* an O vacancy near the interface of amorphous SiO2 on amorphous InGaZnO4 (model 2), 0.5 Å into the amorphous InGaZnO4 from interface 2, total charge 0, reaction: the O vacancy + H2 → 2 H on its cations: RPBE + transition-state theory with a kT/h prefactor (remark: one path at one site in one model; not checked against measurements) log10 kf (kf in s⁻¹, ZPE-corrected) at 125 °C -2.8, log10 kf (kf in s⁻¹, ZPE-corrected) at 400 °C 3.8, log10 of the ZPE-corrected reverse rate constant in s⁻¹ at 125 °C -13.9, log10 of the ZPE-corrected reverse rate constant in s⁻¹ at 400 °C -2.7
* a Ga dangling bond (backed by two As and one O) near the interface of Al2O3 on Ga-terminated GaAs(001), 0.8 Å into the GaAs from interface 1, the upper cation-terminated (001) face of GaAs against Al2O3, total charge 0, reaction: among the atoms of Ga-H + H′2, a step that breaks Al-H and H-H and forms Ga-H and H-H: RPBE (remark: one path at one site in one model; a more direct path may be much lower; the start was held apart, and is no minimum; a doubtful saddle; no saddle lies above both ends; not checked against measurements) forward energy barrier 0.00 eV
* 2H-WSe2 (P63/mmc) with Fe on 4.17% of the W sites (6.7×10²⁰ cm⁻³), bulk layered crystal, periodic array of neutral dopants, at the undoped r2SCAN+rVV10 lattice, site symmetry -6m2, no spin-orbit coupling: LAK on r2SCAN+rVV10 geometries (remark: not checked against measurements; another form is close in energy, and other methods may prefer it; the valence band edge is ill-defined) doping-induced shift of the lowest level of the split valence band edge (majority spin) -0.175 eV, share of the majority-spin VBM spectral weight carried by the lowest split level 69 %, change in energy with doping of the next-to-lowest level split from the top of the valence band, for majority spin 0.692 eV, majority-spin spectral weight of the second-lowest level of the split valence band edge 27 %
* Rh(CH2CHCH2)3 adsorbed on Rh(111) with an H precoverage of 5.1 nm⁻², 1.57 nm² cell: r2SCAN+rVV10//rev-vdW-DF2 (remark: the same calculation in rev-vdW-DF2 missed its lab check on clean surfaces; the slab's lower magnetic state isn't used) energy of adsorption (negative = exothermic) -2.20 eV
* protolytic elimination of HBr from Ta(NH2)2Br3 + NH3 to form Ta(NH2)3Br2 in the gas phase: transition-state theory with Eckart tunneling on ωB97M-V//ωB97X-D3(BJ) (remark: this method missed its lab check on rates) log10(k∞/cm³ molecule⁻¹ s⁻¹) at 100 °C -18.2, log10(k∞/cm³ molecule⁻¹ s⁻¹) at 200 °C -17.2, log10(k∞/cm³ molecule⁻¹ s⁻¹) at 300 °C -16.6, log10(k∞/cm³ molecule⁻¹ s⁻¹) at 400 °C -16.1
* [La(C3H2O4)(OH)(H2O)6] in water, distorted dodecahedral, singlet, ligand bound by 1 carboxyl O; ligand, in any protonation state: malonate: ωB97M-V/SMD//B3LYP-D4 with no outer waters HOMO eigenvalue -9.708 eV, orbital energy of the possibly diffuse LUMO 0.417 eV, continuum solvation energy -367.2 kJ/mol, molecular dipole moment 26.80 D
* trigonal Te, Ar at an interstitial site: DD-RSH-CAM (remark: a lower state may be missing; this method missed its lab check) stable dopant charge state q (the only one) 0.00 e
* reaction Ru(CH2CHCHCH2)(PhEt)(g) + 2 CH3OH(g) → Ru(s) + 6 C2H4(g) + 2 CO(g), PhEt: ethylbenzene: ωB97M(2) with measured sublimation enthalpies (remark: the same calculation in ωB97M-V missed its lab check) enthalpy change of the reaction at 298 K 3.65 eV
* substrate-free HfO2 film with a thickness of 6 cation layers, cut parallel to the (100) plane of the polar Pca21 crystal, polar axis c, 1×2 cell, bare, doped with 1 Ce for Hf per 51 Å² cell, dopants in the outermost cation layer: one-shot HSE06 on r2SCAN+rVV10 orbitals and geometries (remark: not checked against measurements; includes a lasting rearrangement of the host) doping energy per Ce atom, fluorite CeO2 source and m-HfO2 sink -0.418 eV per Ce
* ZrB2 (P6/mmm), vacancy-mediated Hf diffusion, on Zr's site, paired with a vacancy of Zr: optB86b-vdW on r2SCAN geometries (remark: not checked against measurements; may not be converged with the cell's size) solute–vacancy binding energy (positive = attractive) 0.03 eV
* SiO2-covered Si(110) capped with HfO2, Si dangling bond (backed by three Si, a centre of the Pb family) with added F near the interface, 0.9 Å into the Si from interface 1, the upper (110) face of Si against SiO2: HISS (remark: one site in one model; the site was built around H, so may be tight; a lower structure may be missing; not checked against measurements) F binding energy at fixed charge state q = 0 (free-atom reference, positive = bound) 5.03 eV, binding energy relative to an isolated F atom with the Fermi level at the Si valence band maximum (positive = bound) 4.61 eV, F detachment energy to a free atom (electron chemical potential at Si midgap, positive if bound) 5.03 eV, binding energy relative to an isolated F atom with the Fermi level at the Si conduction band minimum (positive = bound) 5.03 eV
* fluorite PtAl2(110) with 16.2 O atoms per nm², deposited at random and annealed, mean of 2 samples, 148 Å² surface cell: PBEsol + SOC + Boltzmann transport (remark: the same calculation in r2SCAN missed its lab check on pure metals) surface diffuseness 1 − p (0 = fully specular) 0.840, thickness-normalized surface resistivity contribution, Δρ·t per surface, thick film, current-direction average 12.98 μΩ cm nm, thickness-normalized surface resistivity contribution, Δρ·t per surface, thick film, [1-10] current direction 13.57 μΩ cm nm, thickness-normalized surface resistivity contribution, Δρ·t per surface, thick film, [001] current direction 12.38 μΩ cm nm
* amorphous-phase HfAl2O5, reaction Hf-O + H2 → Hf-H + H-O of one molecule with one Hf-O bond, mean over 3 typical bonds: r2SCAN on r2SCAN+rVV10 geometries (remark: the same calculation in r2SCAN+rVV10 missed its lab check on reaction energies; a learned potential made the glass; the search is unsure in glasses with a metal; at some sites the attacked bond doesn't fully break) ΔE_rxn (vs. free molecule + empty glass, negative = favourable) 2.05 eV
* splitting of Si(CH3)(OH)2–OSiH3 (a cluster mimicking low-k organosilica) at the Si–O bond by F⁻ in water, 2 further explicit waters, etchant at 1 mol/L, associative path: r2SCAN-D4/SMD//B3LYP-D4 (remark: this method missed its lab check; the change with temperature is unreliable) decadic logarithm of the Eyring–Polanyi rate per bond in s⁻¹ at 80 °C with etchant at 1 mol dm⁻³ 5.2
* amorphous indium-zinc oxide (5:1 In:Zn), O atom (bonded to 3 In and 1 Zn; 3.81 Å from the defect) at an O vacancy holding two H (charge +2; as one H on metal and a hydroxyl; the missing O was bonded to 2 In and 1 Zn; nearest metals Zn at 1.8 Å, In at 2.2 Å, In at 2.5 Å, In at 3.4 Å and In at 3.4 Å): LAK on r2SCAN geometries (remark: such values missed their lab check; a learned potential made the glass) ¹⁷O NMR quadrupolar coupling parameter C_Q 2.97 MHz
* sphalerite (ZnS), S-on-Zn antisite, in its lowest form at each charge: r2SCAN meta-GGA (remark: not checked against measurements) defect relaxation volume for q = 0 9.2 Å3, biaxial strain coefficient of the defect formation energy ((001) plane, tensile positive), lowest value over all orientations, charge state 0 -36 meV/%, (dE_f/dε_∥)_max over orientations, (001) biaxial strain, tension positive, q = 0 -36 meV/%, lowest slope of formation energy vs. tensile strain among defect orientations, uniaxial stress along [110], charge 0 -36 meV/%, maximum ∂E_form/∂ε over orientations, uniaxial tension along [110] with lateral relaxation, charge state 0 -2 meV/%
* Si3N4 on the polar faces of Al0.25Ga0.75N, N atom (bonded to 3 Si at 1.71 to 1.77 Å; 5.1 Å from the defect's centre; 3.9 Å into the amorphous Si3N4 from the interface at the metal face (0001) of Al0.25Ga0.75N) at an N vacancy (charge +1; 1.2 Å into the amorphous Si3N4 from the interface at the metal face (0001) of Al0.25Ga0.75N) in a stack: HSE06 ΔSCF (remark: atoms' shifts narrowly missed their lab check; one small model of the interface) change in the same atom's N 1s binding energy on introducing the defect 0.32 eV
* bare Ni(111), ordered monolayer of the thiol C12H23F3S (R-SH → RS* + ½ H2, R = 12,12,12-trifluorododecyl), 3.21 molecules per nm², 1 per cell: BEEF-vdW on rev-vdW-DF2 geometries (remark: not checked against measurements; uncertain by about 0.2 μB) coating-induced spin moment change of the ferromagnetic slab -0.6 μB per molecule
* a single Nb adatom at an A step (with a square microfacet) of Ir(111): transition-state theory on r2SCAN+rVV10 (remark: this method missed its lab check on barriers) rate constant k(25 °C) per path for hops along the step's lower edge 0.00038 s⁻¹, rate constant k(100 °C) per path for hops along the step's lower edge 0.64 s⁻¹, rate constant k(250 °C) per path for hops along the step's lower edge 3000 s⁻¹, rate constant k(400 °C) per path for hops along the step's lower edge 330000 s⁻¹
* bare Cu(111) surface, O atom (in CO; bonded to C) of the adsorbed product of the step W(CO)6 → W(CO)5* + CO*, coverage 1.14 per nm²: r2SCAN on r2SCAN+rVV10 geometries (remark: the product may have lower forms) Bader charge on O in the ground state -1.06 e, q_Bader(O) with the core hole (hole charge included) -0.72 e, change in adsorbate Bader electron population from the ground state to the core-hole state (overestimates electron transfer) 1.02
* SiF2I* → SiF2* + I* on Si-terminated HfSi(210) (b < c < a): r2SCAN+rVV10//rev-vdW-DF2 (remark: the same calculation in rev-vdW-DF2 missed its lab check) reaction barrier measured from the adsorbed reactant 0.11 eV
* Ge(001)-(2×1):Cl surface, apart from the reacting sites, reaction SiH3Cl(g) → SiH3* + Cl* (dissociative adsorption) at the two atoms of one dimer (bare Ge and bare Ge), 2.56 nm² cell: rev-vdW-DF2//r2SCAN+rVV10 (remark: not checked against measurements) adsorption energy before reaction, E(adsorbed) − E(separated) -0.67 eV, energy of the product relative to the separated reactants -1.20 eV
* amorphous In-Zn oxide (In:Zn = 2:1), In atom (neighbours O at 2.08, 2.11, 2.17, 2.25 and 2.35 Å; H at 1.81 Å; nearest metal Zn at 3.03 Å; 1.81 Å from the defect) at interstitial H (charge -1; as H on metal; nearest metals In at 1.8 Å, In at 1.8 Å, In at 3.2 Å, In at 3.5 Å and In at 3.6 Å): HSE06 on r2SCAN geometries (remark: such values missed their lab check, which had only other elements; a learned potential made the glass; usually not the lowest form at this charge; includes a lasting rearrangement of the glass; the sign means little, as η is near 1) ¹¹⁵In NMR quadrupolar coupling parameter C_Q 168 MHz, electric field gradient asymmetry parameter 0.88
* reaction [CH3][N]1[SiH2]2[N]([CH3])[C]12[CH3]* → cyclo[C(CH3)(NCH3)N(CH3)SiH2]* on Ni/Si-terminated NiSi(010) (axes b < a < c): harmonic transition-state theory on r2SCAN+rVV10//rev-vdW-DF2 (remark: the same calculation in rev-vdW-DF2 missed its lab check on barriers; a bond is so stretched that an adsorbate may be little more than its pieces; further bonds break past the saddle) decadic logarithm of the forward rate coefficient in s⁻¹ at 200 °C 6.6, decadic logarithm of the forward rate coefficient in s⁻¹ at 300 °C 7.9, decadic logarithm of the forward rate coefficient in s⁻¹ at 400 °C 8.8
* 4H-SiC (P6_3mc), Al-vacancy pair (Al_Si–v_C), in its lowest form at each charge: HSE06 hybrid DFT (remark: the spin is unsure; not checked against measurements) change in charged-state formation energy at EF = VBM, q = -1, hydrostatic ΔV/V = -1.5% 12 meV, change in charged-state formation energy at EF = VBM, q = -1, hydrostatic ΔV/V = +1.5% -23 meV, strain-induced shift in formation energy under -2% in-plane biaxial strain on (001), q = -1, EF = E_VBM -414 meV, strain-induced shift in formation energy under +2% in-plane biaxial strain on (001), q = -1, EF = E_VBM 26 meV, ΔE_form (-1% strain, uniaxial stress ∥ [100], q = -1, EF at VBM, most stable orientation) -189 meV, ΔE_form (+1% strain, uniaxial stress ∥ [100], q = -1, EF at VBM, most stable orientation) -39 meV
* bulk rock salt (Fm-3m) GaN: r2SCAN+rVV10 (remark: not checked against measurements) volume per cation 18.76 Å³, E − E_bulk(wurtzite, P63mc) 867.8 meV per cation
* In-Ga-Zn oxide (amorphous, 1:1:2 metal atomic ratio), Ga atom (neighbours O at 1.83, 1.83, 1.83 and 1.93 Å; nearest metal Ga at 2.90 Å; 2.41 Å from the defect) at interstitial H (charge +1; as a hydroxyl; nearest metals Ga at 2.4 Å, Zn at 2.5 Å, Ga at 2.7 Å, Zn at 2.8 Å and In at 2.9 Å): HSE06 on r2SCAN geometries (remark: such values missed their lab check; a learned potential made the glass) NQCC C_Q for Ga-71 18.8 MHz, electric field gradient asymmetry parameter 0.34
* Ta_2 on F-terminated TiN(111), F filling every site of the next N layer, lowest form found, including any reaction with the surface: r2SCAN+rVV10 (remark: it reacts with the surface, and a lower structure may well be missing; an idealized termination) smallest Ta-Ta separation within the cluster 2.74 Å, shortest distance to a surface F atom 1.88 Å, qB(cluster) 1.47 e, total Hirshfeld spin moment of the cluster 0.2 μB, energy to detach the cluster from the support with its shape held frozen (positive if bound) 7.92 eV
* rutile (TiO2), F-F pair (F_O–F_O), charge 0, spin 1, about C2 symmetry, nucleus: Ti with 6 O at 1.87 to 2.03 Å, 2.87 Å from the atom with the most spin, mean of 2 alike: DD-PBE0 on HSE06 geometries N↑ − N↓ in the atom's Voronoi cell 0.103 electrons
* bare tetragonal SrTiO3(001), TiO2-ended, ordered monolayer of the carboxylic acid C5H10O2 (R-COOH → RCOO* + H*, R = butyl, H* on a surface anion), 3.3 molecules per nm², 1 per cell: optB88-vdW on rev-vdW-DF2 geometries (remark: not checked against measurements) average reaction energy per adsorbate (uncoated surface and gas as reference, negative = favourable) -2.79 eV
* a-Si:H supercell of composition H12Si108 (hydrogen atomic fraction 10%), reaction Si-Si + HBr → Si-Br + H-Si of one molecule with one Si-Si bond, at one 2.29 Å bond picked as typical, with the attacked Si bonded to 1 H and 3 Si, and the leaving Si to 4 Si at angles of 103°, 113° and 123° to the bond: PBE0-D3(BJ) on r2SCAN+rVV10 geometries (remark: barely checked against measurements; a learned potential made the glass; some cells of the glass have a lower form; probably about 0.2 eV too low, to judge by coupled cluster on molecules; the attacked bond doesn't fully break) E(TS) − E(free molecule) − E(empty glass) 0.88 eV
* amorphous In-Ga-Zn oxide (In:Ga:Zn = 2:3:1), O atom (bonded to 1 In and 2 Ga; 3.52 Å from the defect) at an O vacancy holding one H (charge -1; as H on metal; the missing O was bonded to 1 In and 2 Ga; nearest metals In at 1.8 Å, Ga at 1.8 Å, Ga at 2.4 Å, Zn at 2.8 Å and In at 2.9 Å): r2SCAN meta-GGA (remark: not checked against measurements; a learned potential made the glass; metals trap two of the electrons, and in HSE06 such forms are almost never as stable as charge +1; without the cell's charged background, about 0.2 eV higher per unit of positive charge; with the core hole its sign may differ) O 1s XPS binding energy shift (initial-state approximation) referenced to the mean of all O sites in the defect-free film 0.51 eV, change in the atom's initial-state O 1s binding energy on introducing the defect -0.04 eV